C10H18Cl2O2 in P21 was studied in r2SCAN+rVV10, where its electron occupation of the 2p subshell per carbon atom equals 2.9, its barycentre of the filled part of the C 2p band referenced to the valence band edge E_v equals -4.09 eV, its electron occupation of the 1s subshell per hydrogen atom equals 0.7, its barycentre of the filled part of the H 1s band referenced to the valence band edge E_v equals -4.61 eV, its electron occupation of the 2p subshell per oxygen atom equals 4.8 and its barycentre of the filled part of the O 2p band referenced to the valence band edge E_v equals -3.24 eV.

Within r2SCAN+rVV10 shifted to the HSE06 gap, C9H14CdKN3O10 in P-1 is found to have a static refractive index n(0) of 1.63, an electronic dielectric constant of 2.65, a 589 nm refractive index of 1.65, a long-wavelength birefringence of 0.113, a birefringence at a wavelength of 589 nm of 0.123 and a V_d of 50.

In8Ca3 in C2/m, No. 12 was studied in DFT (r2SCAN), where its absorptive part of the interband relative permittivity at 3 eV equals 11 and its absorptive part of the interband relative permittivity at 5 eV equals 3.4.

Within DFT (r2SCAN), Pd7SnP2 in I4/mmm is found to have a heat of formation of -0.52 eV/atom.

Sc5Co4Si10 in P4/mbm was studied in DFT (r2SCAN), where its Sc-3d N(E_F) per eV per Sc atom equals 0.58, its Co-3d N(E_F) per eV per Co atom equals 0.60 and its Si-3p N(E_F) per eV per Si atom equals 0.20.

Within DFT (r2SCAN), PdNiNb2 in P4/mmm, No. 123 is found to have a Nb-4d N(E_F) per eV per Nb atom of 0.96, a Ni-3d N(E_F) per eV per Ni atom of 0.67 and a Pd-4d N(E_F) per eV per Pd atom of 0.36.

Within DFT (r2SCAN), HfTiTaNb in P4mm is found to have a mean Hf Bader volume of 19.6 Å^3, a mean Ti Bader volume of 14.5 Å^3, a mean Ta Bader volume of 22.0 Å^3 and a mean Nb Bader volume of 20.1 Å^3.

Within DFT (r2SCAN), SnV3 in Pm-3n, No. 223 (remark: With all its spins parallel, the crystal lies 55 meV per spin above this order in r2SCAN, which is far less than in the model. So its spins don't follow the model, and none of these values can be relied on) is found to have a magnetic transition temperature (MFA) of 1030 K, a Curie-Weiss temperature θ_CW of -2520 K, an energy span of the magnon dispersion of 497 meV and a largest spin-wave velocity of 130 km/s.

Within DFT (r2SCAN), ThScCBi in P4/nmm, No. 129 is found to have a shortest Th–C distance of 2.26 Å, a shortest Sc–C distance of 2.36 Å and a shortest Th–Bi distance of 3.20 Å.

Within r2SCAN with spin–orbit coupling, GaScBa2Se5 in Cmc2_1, No. 36 is found to have a spin splitting of the valence band of 0.00 meV, a magnitude of the conduction-band spin splitting of 0.00 meV and a spin-splitting coefficient α_CB of 0.18 eV Å.

PtLa5Se4 in I4/mmm, No. 139 was studied in r2SCAN+rVV10, where its mean La Bader volume equals 23.1 Å^3, its mean Pt Bader volume equals 35.0 Å^3 and its mean Se Bader volume equals 32.5 Å^3.

W2VNb in Immm, No. 71 was studied in DFT (r2SCAN), where its niobium electric field gradient (V_zz) equals -3.72 ×10²¹ V/m², its asymmetry parameter η of the Nb EFG tensor equals 0.00, its size of the Nb NMR quadrupolar coupling C_Q equals 28.8 MHz, its highest pure quadrupole resonance frequency of niobium equals 4.80 MHz, its vanadium electric field gradient (V_zz) equals 1.88 ×10²¹ V/m² and its asymmetry parameter η of the V EFG tensor equals 0.51.

Within DFT (r2SCAN), CaAs2P in P-1, No. 2 is found to have a heat of formation of -0.70 eV/atom.

Within r2SCAN shifted to the HSE06 gap, RaPtTeO6 in P312 is found to have a RI at 589 nm (polarization ⊥ c) of 2.09 and a refractive index along the c axis at 589 nm of 1.94.

Within DFT (r2SCAN), Zn6Zr2Hf in P6/mmm, No. 191 is found to have a real part of the dielectric function at 633 nm of -0.42 and an imaginary permittivity ε″ at 633 nm of 15.

Within r2SCAN+rVV10, GaBrCl in C2/m, No. 12 is found to have a stiffness matrix element C11 of 39.4 GPa, a stiffness matrix element C12 of 5.7 GPa, a stiffness matrix element C13 of 19.2 GPa, a stiffness matrix element C22 of 13.1 GPa, a stiffness matrix element C23 of 10.8 GPa and a stiffness matrix element C33 of 48.8 GPa.